{"compound": "Al2BAs3", "space_group": "I-4m2, no. 119", "system": "Si-on-B substitution (SiB), 1/5 substitution", "method": "hybrid DFT (HSE06)", "computed widest band gap in the vicinity of the Fermi level [eV]": 1.268, "computed occupied-unoccupied gap [eV]": 0.000}
{"compound": "HfSbSe4", "space_group": "C2/m", "method": "r²SCAN+D3(BJ)", "cell parameter a [Å]": 14.08, "cell length b [Å]": 3.774, "c-axis lattice parameter [Å]": 6.754, "mass per unit volume [g/cm3]": 6.489, "average distance from each atom to its closest neighbor [Å]": 2.691, "∠(a, c) of the conventional cell [°]": 118.5}
{"compound": "Co2AgAl2", "space_group": "R3m, no. 160", "system": "Ga-on-Al substitution (GaAl) (next to 3 Ag, 6 Al and 3 Co), 1/14 substitution", "method": "DFT (r2SCAN)", "largest atomic spin magnetic moment [Bohr magnetons]": 1.641}
{"compound": "NbSn2PtTe8", "space_group": "P2/m", "method": "rev-vdW-DF2", "E_form [eV per atom]": -0.2}
{"compound": "ordered Mg0.5Cd0.5S0.75Se0.25", "space_group": "Cm, no. 8", "system": "(010) facet, 6.2-Å-thick slab", "method": "DFT (r2SCAN)", "ionization potential (IP) [eV]": 6.2}
{"compound": "V (vanadium)", "space_group": "Im-3m, no. 229", "system": "(111) facet, 16.2-Å-thick slab", "method": "DFT (r2SCAN)", "work function Φ [eV]": 3.9, "experiment": "V (Im-3m): work function 4.44 eV (contact potential)"}
{"compound": "RbBC4N4", "space_group": "I41/a", "system": "neutral Rb vacancy, 40-atom cell", "method": "vdW-DF-cx", "total spin magnetic moment of the cell [Bohr magnetons]": 1, "largest atomic spin magnetic moment [Bohr magnetons]": 0.048}
{"compound": "L12 VCo3", "system": "Pt-on-vanadium substitution (Pt_V), 1/8 substitution", "method": "r²SCAN+SOC", "substitution energy [eV]": 2.2}
{"compound": "Ca3SnSe4", "space_group": "P4/mmm, no. 123", "system": "(110) facet, 5.9-Å-thick slab", "method": "HSE03", "remark": "doubtful: it includes the strain energy of another functional's geometry", "surface formation energy [J/m^2]": 0.3}
{"compound": "W3GaAl3Ge2", "space_group": "C2, no. 5", "system": "neutral interstitial C (C_i), 27-atom cell, chemical potentials of the pure elements", "method": "DFT-PBEsol", "E_f [eV]": 2.2}
{"compound": "La2Au4GaSi3", "space_group": "P-4m2, no. 115", "system": "neutral La antisite on the Au site (LaAu) (site 1 of 3), 30-atom cell, chemical potentials of the pure elements", "method": "PET-OMat-S (machine-learned potential)", "E_f [eV]": 1.5}
{"compound": "Nb4V2C3", "space_group": "P31m, no. 157", "system": "(10-10) facet, 4.6-Å-thick slab", "method": "DFT-PBEsol", "surface formation energy [J/m^2]": 3.3}
{"compound": "FePd6In", "space_group": "P4/mmm", "method": "r²SCAN+rVV10", "electronic density of states near the Fermi level (within about 0.4 eV) [states/eV per atom]": 0.651, "spin polarization P close to the Fermi level [%]": -17.06, "largest atomic spin magnetic moment [Bohr magnetons]": 3.605}
{"compound": "TiNb2C2", "space_group": "C2/c, no. 15", "method": "DFT-PBEsol", "remark": "without LO-TO splitting", "highest phonon wavenumber at q = 0 (without LO–TO splitting) [cm^-1]": 685}
{"compound": "Ag2ZrCl6", "space_group": "R-3", "system": "(11-20) surface, 9.9 Å film", "method": "DFT (r2SCAN)", "remark": "doubtful: it includes the strain energy of another functional's geometry", "surface formation energy [J/m^2]": 0.3}
{"compound": "Ti2In2N", "space_group": "R-3m, no. 166", "method": "hybrid DFT (HSE06)", "remark": "doubtful: it includes the strain energy of another functional's geometry", "E_form [eV per atom]": -0.9}
{"compound": "RbZnI3", "space_group": "C2/m, no. 12", "system": "(001) facet, 5.8-Å-thick slab", "method": "HSEsol", "ionization potential (IP) [eV]": 6.8}
{"compound": "LiAgPb2Cl6", "space_group": "R3", "system": "Br substituting for Cl (site 2 of 2), 1 in 18", "method": "SCAN0", "computed widest band gap in the vicinity of the Fermi level [eV]": 5.437, "computed occupied-unoccupied gap [eV]": 5.437}
{"compound": "Ti3NbRu4", "space_group": "P4/mmm", "system": "(110) surface, 4.3 Å film", "method": "r²SCAN+rVV10", "surface formation energy [J/m^2]": 2.7}
{"compound": "Ta5Mo4Fe", "space_group": "P4/mmm, no. 123", "system": "neutral Mo-site vacancy (VMo) (14-fold site), 40-site supercell", "method": "SOGGA11", "electronic density of states near the Fermi level (within about 0.4 eV) [states/eV per atom]": 0.773, "spin polarization P close to the Fermi level [%]": 4.52, "total spin magnetic moment of the cell [Bohr magnetons]": 2.129, "largest atomic spin magnetic moment [Bohr magnetons]": 0.869}
{"compound": "MoCrAs3P", "space_group": "Cm", "method": "HSEsol", "electronic density of states near the Fermi level (within about 0.4 eV) [states/eV per atom]": 0.145, "mixing enthalpy with respect to Cm MoCrAs4 and Cm MoCrP4 [meV per atom]": -6.959}
{"compound": "Ti2RuZn", "space_group": "P4/mmm, no. 123", "system": "neutral Zn-site vacancy (VZn), 32-site supercell", "method": "DFT (r2SCAN)", "electronic density of states near the Fermi level (within about 0.4 eV) [states/eV per atom]": 0.598}
{"compound": "CaRuP", "space_group": "P4/nmm, no. 129", "system": "(101) facet, 10.4-Å-thick slab", "method": "DFT-PBEsol", "remark": "doubtful: the cells may differ in a second way, such as a distortion that only some of them made, so their differences needn't come from the stated change", "surface formation energy [J/m^2]": 1.2}
{"compound": "VPt3Se5Te3", "space_group": "P3m1, no. 156", "method": "HSE06+D3(BJ)", "largest atomic spin magnetic moment [Bohr magnetons]": 2.115}